Computed values

PbSn2HgTe4 (space group Imma) (Imma order with 62% unlike pairs) was studied in SOGGA (remark: doubtful: it includes the strain energy of another functional's geometry), where its energy relative to the P2/m order equals 2.426 meV/atom.
Within SCAN+rVV10, NbZrW2C4 (space group Imma) (Imma order with 46% unlike pairs) (remark: doubtful: it includes the strain energy of another functional's geometry) is found to have an energy relative to the P2/m order of 0.147 meV/atom.
Y4AuAsSe2 (space group Imma) was studied in BEEF-vdW (remark: doubtful: it includes the strain energy of another functional's geometry), where its energy relative to the P2/m order equals 27.02 meV/atom.
ZrSnPt2Se8 (space group Pm) was studied in DFT (LDA) (remark: doubtful: it includes the strain energy of another functional's geometry), where its energy relative to the P2/m order equals -25.48 meV/atom.